- O_i in amorphous InGaZnO<sub>4</sub> generated with a cooling rate of 270 K/ps, at a site where it rests at charge 0 as a peroxide ion, with O bonded to Ga at 2.05 Å, and O bonded to Zn at 1.98 Å, In at 2.28 Å, In at 2.29 Å: r2SCAN (remark: a learned potential made the glass; not checked against measurements, and a related check on crystals missed; the RPA puts such levels lower in energy; one site in one model; includes a lasting rearrangement of the glass) (2-/0) CTL below the CBM 0.98 eV
- gas-phase reaction HfCl3(NiPr2) → HfCl3(NHiPr) + propene: PBE0-D3(BJ) (remark: not checked against measurements) ΔH‡ (298 K), one step 272.4 kJ mol⁻¹, single-step entropy of the transition state relative to the reactants at 298 K and 1 bar 18 J/(mol K)
- hydroxylated MgO(111) surface with 13.1 bridging OH groups per nm², surface O atom (bonded to 3 Mg, and to Mo of the adsorbate; level with the adsorbate-free surface's top heavy atom) beside the adsorbed product of the step O-H* + MoO2Cl2 → O-MoO2Cl* + HCl, adsorbed at a surface density of 1.09 × 10¹⁴ per cm²: r2SCAN+rVV10 (remark: the product may have lower forms) minimum O–Mg bond length 2.04 Å, longest O–Mg bond 2.12 Å, length of the O-Mo bond to the adsorbed species 1.85 Å
- Cl_N(inner) in freestanding 1L MoSi<sub>2</sub>N<sub>4</sub>: r2SCAN+rVV10 + spin-orbit coupling (remark: such values missed their lab check) (0/+) CTL above the VBM 0.57 eV, (0/+) CTL below the CBM 1.33 eV, charge-state transition energy E(+1/0) on the absolute vacuum scale -4.90 eV
- adsorbed Nb cluster of size n = 4 on Cu(111), most stable of the structures adsorbed flat: r2SCAN+rVV10 minimum Nb–Nb distance within the cluster 2.40 Å, shortest interatomic distance to Cu in the surface 2.54 Å, net atomic charge summed over the cluster, Bader method 1.40 e, net Hirshfeld spin moment of the cluster 0.0 Bohr magnetons, adhesion energy relative to the free cluster frozen in its supported geometry (positive = bound) 9.33 eV
- bare monoclinic HfO2(-111), surface Hf atom (bonded to 6 O and H; 0.8 Å below the adsorbate-free surface's top heavy atom; one of 2 alike) beside reacted trisilylamine (split into SiH3 (on O) and H6NSi2 (on Hf)), coverage 0.76 per nm²: PBEsol ΔSCF on r2SCAN+rVV10 geometries (remark: its lab check passed, but had no case like this; its calibration, in a metal, may not carry over; other products may be lower; less sure for a transition metal in a compound) Hf 4f7/2 core-electron binding energy (CEBE) from the adsorbate-free substrate's vacuum level on a scale anchored to one measured line 21.10 eV
- c-Si, Ru<sub>i</sub>: r2SCAN with HSE06 band edges (remark: a lower state may be missing) zero-phonon transition energy for electron capture by the q = +1 defect 0.87 eV, Franck–Condon shift for electron capture at charge +1 0.05 eV, emission FWHM at 300 K for electron capture in charge state +1 0.12 eV
- amorphous phase of In-Ga-Zn-O with 2:1:3 cation stoichiometry, H atom (of a hydroxyl; nearest O at 0.970 and 1.98 Å; its O has Zn at 1.89 Å (which has 4 O), Zn at 2.04 Å (5 O), In at 2.30 Å (6 O)) at interstitial H (charge +1; as a hydroxyl; nearest metals Zn at 2.3 Å, Zn at 2.4 Å, Ga at 2.5 Å, In at 2.9 Å and In at 2.9 Å): HSE06 on r2SCAN geometries (remark: such values missed their lab check, which had only other elements; a learned potential made the glass) ²H QCC (C_Q) 0.284 MHz, η (EFG) 0.04
- aluminum-doped HfO<sub>2</sub>, monoclinic P21/c polymorph, 12.5% cation-site substitution, 3.12% of O sites vacant as compensation, fully relaxed Hf<sub>28</sub>Al<sub>4</sub>O<sub>62</sub> supercell, one special quasi-random structure: LDA (remark: not checked against measurements) calculated E<sub>g</sub> (counting any defect levels) 3.85 eV
- PtBr + Br⁻ channel of DEA to gaseous PtBr<sub>2</sub>: r2SCAN-D4//ωB97X-D3(BJ) (remark: not checked against measurements) minimum energy thermochemically required for the reaction at 0 K 0.36 eV
- bixbyite In2O3 in Ia-3, Ni on In's site, charge +1, on the In site with 6 O at 2.18 Å, atom: In with 6 O at 2.11 to 2.23 Å, 3.8 Å from the defect: PBEsol ΔSCF on r2SCAN geometries (remark: such values missed their lab check, which had only other elements) In 3d BE shift referenced to the same crystallographic site in the pristine host 0.32 eV, In 3d core-level shift with respect to the site-averaged pristine bulk value 0.33 eV
- the gas-phase dissociative ionization e⁻ + HfCl3(OH) → HfCl2(OH)⁺ + Cl + 2 e⁻: PBE0-D3(BJ)//ωB97X-D3(BJ) (remark: not checked against measurements) minimum energy thermochemically required for the reaction at 0 K 12.55 eV
- the reaction CH2OH* → CHOH* + H* on Al-terminated RuAl(100): r2SCAN+rVV10//rev-vdW-DF2 (remark: not checked against measurements) reaction energy relative to isolated adsorbed species, without coadsorbate interactions 1.21 eV
- first transition state in the aqueous cleavage of the Si-O bond of Si(OH)3-OCH3 (a cluster model of deposited SiO2) by HF2⁻, 3 further explicit waters, etchant at 1 mol/L, associative path; at this point: Si-F forms and H transfer: ωB97M-V/SMD//B3LYP-D4 Si–O(leaving group) Wiberg bond index 0.61, net atomic charge of the silicon centre from intrinsic atomic orbitals 1.90 e, IAO charge q(O) of the leaving atom -0.75 e, Wiberg index of the developing Si···F bond 0.25
- gas-phase dissociative electron attachment e⁻ + AlMe2Br → AlMeBr⁻ + CH3: CCSD(T)//ωB97X-D3(BJ) (remark: not checked against measurements) minimum energy thermochemically required for the reaction at 0 K 1.82 eV
- hydroxyl-terminated α-Al<sub>2</sub>O<sub>3</sub>(0001) (bridging OH, 15.3 nm⁻²), ordered monolayer of the silanetriol C4H12O3Si (O-H* + R-Si(OH)3 → O-Si(OH)2R* + H2O, R = butyl), packing density 3.41 molecules/nm², 2 per supercell: rev-vdW-DF2 (remark: this kind of calculation missed its lab check; such changes were mostly too negative; the silanes aren't cross-linked) vacuum level shift ΔE<sub>vac</sub> on coating, excluding band bending 1.61 eV
- acetic acid adsorbed on bare β-Si3N4(0001), coverage 0.67 per nm², reacted: split into C2H3O (on N and Si) and OH (on Si), 1 C-O bond opened: ωB97M-V//r2SCAN+rVV10 (remark: not checked against measurements; the surface is metastable, as it has a lower form; other products may be lower) adsorption energy of the reacted state relative to the gas-phase molecule (negative if exothermic) -6.07 eV
- antimony-doped SnO<sub>2</sub> (P42/mnm) with [Sb_Sn] = 8.6×10²⁰ cm⁻³ (3.12% of that sublattice), neutral dopants arranged periodically, fixed undoped r2SCAN cell, without spin-orbit interaction: TASK on r2SCAN geometries (remark: the same calculation in HSE06 missed its lab check) conductivity effective mass along c (pristine host, rigid-band model, same electron density) 0.343 m_e, rigid-band optical mass m*<sub>opt</sub> perpendicular to c of the undoped crystal at matched electron density 0.415 m_e
- clean β-Ga<sub>2</sub>O<sub>3</sub>(010) surface, reaction Ga* + BCl3(g) → [1 B in Ga's place]* + GaCl3(g) at a top Ga atom (originally bonded to 3 O), periodic surface cell, 1.37 nm² in area: HSE06-D3(BJ)//r2SCAN+rVV10 (remark: not checked against measurements; the surface is metastable, as it has a lower form) energy of reaction for the conversion -2.31 eV
- reaction Mo(OH)F<sub>4</sub>* + H* → MoF<sub>4</sub>* + H<sub>2</sub>O* on the Mo(110) surface: harmonic transition-state theory on rev-vdW-DF2 (remark: this method missed its lab check on barriers; a lower path, on which other bonds change too, may exist; a lower minimum than the products' lies just after the saddle) log10 of the backward rate constant in site⁻¹ s⁻¹ at 300 °C and unit coverages 4.8
- B3-type AlN with Ga at 33.3% cation-site occupancy, fully relaxed Al<sub>32</sub>Ga<sub>16</sub>N<sub>48</sub> supercell, one special quasi-random structure: r2SCAN+rVV10 effective coordination number (ECN) of Al 4.0, average bond length of Al 1.890 Å, effective coordination number (ECN) of Ga 4.0, average bond length of Ga 1.944 Å, effective coordination number (ECN) of N 4.0, average bond length of N 1.906 Å
- wz-GaN with a cation-site Sb concentration of 4.17%, fully relaxed Ga<sub>46</sub>Sb<sub>2</sub>N<sub>48</sub> supercell, one special quasi-random structure: HSE06 (remark: not checked against measurements) lattice parameter a 3.201 Å, lattice constant c 5.224 Å
- one Zr atom on free-standing monolayer 1H-MoS2 with one S vacancy in the upper face, at the transition state for passing through: r2SCAN+rVV10 h above the central plane of the sheet -2.02 Å, Bader effective charge of Zr, positive for electron loss 1.66 e, Hirshfeld spin moment of Zr 0.01 Bohr magnetons, total magnetisation 0 Bohr magnetons, distance of closest approach between Zr and S atoms 2.33 Å, distance of closest approach between Zr and Mo atoms 2.65 Å
- first transition state in the aqueous cleavage of the Sn-O bond of Sn(OH)3-OSn(OH)2CH3 (a cluster model of a tin-oxo resist) by HF with H3O⁺, 3 further explicit waters, etchant at 1 mol/L, its parts already together, a path on which the metal first binds the new group; at this point: Sn-F forms: ωB97M-V/SMD//B3LYP-D4 Sn–O(leaving group) Wiberg bond index 0.71, net atomic charge of the tin centre from intrinsic atomic orbitals 1.98 e, IAO charge q(O) of the leaving atom -1.02 e, Wiberg index of the developing Sn···F bond 0.05